First-principles data

Task: estimate the hybrid DFT (HSE06) result for interstitial H in amorphous InGaZnO4 of low density (5.24 g/cm³) (Fermi level at the conduction band minimum, against ½H2) (remark: a learned potential made the glass; not checked against measurements).
Answer: standard deviation over samples of the lowest formation energy among all sites, charge +1 0.16 eV and between-sample standard deviation of the formation energy at the energetically most favorable site for charge -1, with the -1 state restricted to the hydride 0.23 eV

Task: estimate the DFT (r2SCAN) result for Rh_i in amorphous Ti35Al15N50 (initially placed in the largest voids and relaxed, averaged over sites) (remark: not checked against measurements; a learned potential made the glass).
Answer: E_sol vs. bulk Rh 0.84 eV

Task: estimate the HISS result for interstitial H near the interface of HfO2/SiO2 on Si(110) (2.7 Å into the amorphous SiO2 from interface 3, the second interface of SiO2 with HfO2, bonded to 1 O at charge +1, bonded to 2 Hf at charge -1) (remark: one site in one model; shallow levels aren't counted; its depth differs with its charge).
Answer: stable charge state at the Si VBM 1 e and thermodynamically stable charge state for EF at the Si CBM -1 e

Q: What does transition-state theory with Eckart tunneling on PW6B95-D3(BJ)//ωB97X-D3(BJ) give for the gas-phase reaction RuCp2 + SiH(OSiH3)3 → RuHCp + Si(OSiH3)3(cyclo[CHCHCHCHCH]) (second reactant: a molecular model of a hydride; surface modeled: silica) (remark: not checked against measurements; in ωB97M-V at 300 °C it's limited by the products' separation, so only an upper bound)?
A: The log10 of the high-pressure-limit rate constant (cm³ molecule⁻¹ s⁻¹) at 100 °C is -54.7, the log10 of the high-pressure-limit rate constant (cm³ molecule⁻¹ s⁻¹) at 200 °C is -44.7, the log10 of the high-pressure-limit rate constant (cm³ molecule⁻¹ s⁻¹) at 300 °C is -38.1 and the log10 of the high-pressure-limit rate constant (cm³ molecule⁻¹ s⁻¹) at 400 °C is -33.5.

Task: estimate the dielectric-dependent r2SCAN hybrid on r2SCAN geometries result for carbon replacing germanium at the Shockley partial of 30° character in Ge (space group #227) (Burgers vector 1/6⟨112⟩, line along ⟨110⟩, glide plane (111), core structure: glide set, with its core atoms paired along the line, one defect per 16.1 Å of line) (remark: the same calculation in r2SCAN missed its lab check in Si; an electronic state is unsure).
Answer: segregation energy to the dislocation for charge state 0, sign chosen so that positive means attraction 0.58 eV

Task: estimate the rev-vdW-DF2 result for H2O* + O* → 2 OH* on the Si-terminated TaSi2(10-12) surface.
Answer: O–H distance in the transition state, breaking bond 1.19 angstrom, H···O distance in the TS geometry (bond making) 1.25 angstrom, TS imaginary mode frequency with a frozen slab (absolute value) 617 1/cm, q_ads(TS), net Bader charge -1.46 e and ZPE correction to the forward barrier -0.09 eV

Task: estimate the HSE06 ΔSCF on r2SCAN+rVV10 geometries result for an O atom (in C2H5O; bonded to C, and to Si of the surface) of reacted MeCHO (turned into C2H5O (with H from the slab, on Si)) on H:Si0.5Ge0.5(100)-(2×1) with both atoms of every dimer singly H-terminated (coverage = 0.82/nm2) (remark: one random arrangement of the alloy; other products may be lower).
Answer: O 1s XPS binding energy referred to the vacuum level of the surface before adsorption and calibrated to a single measured peak 536.15 eV

Task: estimate the DD-PBE0 on r2SCAN+rVV10 geometries result for rutile TiO2 ((101) film strained 25% of the way to the lattice of SnO2, space group P1) (remark: not checked against measurements; its symmetry isn't settled).
Answer: calculated Eg 3.0 eV

Task: estimate the r2SCAN+rVV10 result for a free-standing (111) film of 5 cation layers cut from cubic (fluorite, Fm-3m) CeO2 (with 7 H2O taken up on each face per 51 Å² cell) (remark: not checked against measurements).
Answer: energy relative to the bulk cubic (fluorite, Fm-3m) phase and free H2O at 0 K -238.1 meV per cation

Q: What does ωB97M-V//ωB97X-D3(BJ) give for gaseous Mo(CF3)Cl5 (name: pentachloro(trifluoromethyl)molybdenum)?
A: The Mo(4d) character of the attached electron's orbital at the anion's equilibrium geometry is 63 %, the Cl(3p) character of the attached electron's orbital at the anion's equilibrium geometry is 34 % and the RMS radius of the excess-electron orbital in the relaxed anion is 1.7 angstrom.

Task: estimate the r2SCAN+rVV10 result for the ligand transfer F* + HCl → Cl* + HF, which hands Cl to the added Zr atom (originally bonded to 6 F) on β-ZrF4(100) slab with one ZrF4 unit added (lateral cell area of 1.54 nm²) (remark: this method missed its lab check on barriers; the saddle may be that of another motion).
Answer: intrinsic barrier from the adsorbed state 0.22 eV, TS energy relative to separated reactants -0.36 eV, barrier for the reverse step, starting from the adsorbed products 0.44 eV and effective barrier including desorption, defined as the largest rise from any state to a later state 1.18 eV

Task: estimate the RPBE//rev-vdW-DF2 result for the elementary step CH3CHCH2* → CH3CCH2* + H* on β-Mo2N(001) (Mo/N termination).
Answer: ETS − EIS, with the adsorbed reactant as initial state 0.50 eV and transition-state energy referenced to the vapor-phase reactant 0.31 eV